Computed values

formula  system  method  remark  result
amorphous Al2O3 on amorphous SiO2  O vacancy with added F (charge -1; 1.1 Å into the amorphous Al2O3 from the interface; nearest its centre are F at 0.0 Å, Al at 1.7 Å and Al at 1.8 Å) in a stack  PBEsol on HSE06 geometries  atoms' shifts narrowly missed their lab check; one small model of the interface; atoms move off their sites  defect-induced initial-state Al 2p core-level shift for one atom 1.7 Å from the defect center -0.25 eV; defect-induced initial-state Al 2p core-level shift for one atom 1.8 Å from the defect center -0.58 eV; defect-induced initial-state O 1s core-level shift for one atom 2.3 Å from the defect center -0.81 eV; defect-induced initial-state O 1s binding-energy shift for one atom 2.4 Å from the defect center (lower-valued of 2 site types at that distance) -0.87 eV; defect-induced initial-state O 1s binding-energy shift for one atom 2.4 Å from the defect center (higher-valued of 2 site types at that distance) -0.72 eV; defect-induced initial-state Si 2p core-level shift for one atom 2.5 Å from the defect center -0.53 eV
Ti3AlC(001)/a-HfO2/Ti3AlC(001) MIM structure  Al on Ti's site (in the electrode's outer plane; nearest its centre are Al at 0.0 Å, O at 1.9 Å and C at 2.1 Å) in a stack  PBEsol on r2SCAN geometries  atoms' shifts narrowly missed their lab check; one small model of the interface; the stack's own moments are left out  defect-induced initial-state Al 2p core-level shift for one atom 3.1 Å from the defect center -0.06 eV; defect-induced initial-state Hf 4f core-level shift for one atom 3.3 Å from the defect center 0.06 eV; defect-induced initial-state O 1s core-level shift for one atom 3.5 Å from the defect center 0.00 eV; defect-induced initial-state O 1s core-level shift for one atom 3.6 Å from the defect center -0.09 eV; defect-induced initial-state Ti 2p core-level shift for one atom 3.7 Å from the defect center 0.00 eV; defect-induced initial-state Hf 4f core-level shift for one atom 3.7 Å from the defect center 0.04 eV
amorphous Al2O3 on bixbyite In2O3(001)  interstitial H (charge +1; 4.2 Å into the amorphous Al2O3 from the interface; nearest its centre are H at 0.0 Å, O at 1.0 Å and O at 2.2 Å) in a stack  PBEsol on HSE06 geometries  atoms' shifts narrowly missed their lab check; one small model of the interface; includes a wider rearrangement of the stack  defect-induced initial-state Al 2p core-level shift for one atom 3.3 Å from the defect center 0.19 eV; defect-induced initial-state O 1s core-level shift for one atom 3.3 Å from the defect center -0.11 eV; defect-induced initial-state Al 2p core-level shift for one atom 3.4 Å from the defect center 0.55 eV
Al2O3/Al0.25Ga0.75N(0001) stack  O vacancy (charge +2; 3.2 Å into the amorphous Al2O3 from the interface at the N face (000-1) of Al0.25Ga0.75N; nearest its centre are O at 2.4 Å, Al at 2.4 Å and Al at 2.5 Å) in a stack  PBEsol on HSE06 geometries  atoms' shifts narrowly missed their lab check; one small model of the interface; the glass has partly ordered; includes a wider rearrangement of the stack; atoms move off their sites  defect-induced initial-state Al 2p core-level shift for one atom 2.7 Å from the defect center 0.10 eV; defect-induced initial-state O 1s core-level shift for one atom 2.8 Å from the defect center 0.73 eV; defect-induced initial-state Al 2p core-level shift for one atom 2.8 Å from the defect center 0.76 eV; defect-induced O 1s XPS binding energy shift in the initial-state approximation, averaged over 2 atoms located 2.9 Å from the center of the defect 0.58 eV; defect-induced initial-state O 1s binding-energy shift for one atom 3.0 Å from the defect center (lower-valued of 2 site types at that distance) 0.59 eV; defect-induced initial-state O 1s binding-energy shift for one atom 3.0 Å from the defect center (higher-valued of 2 site types at that distance) 0.73 eV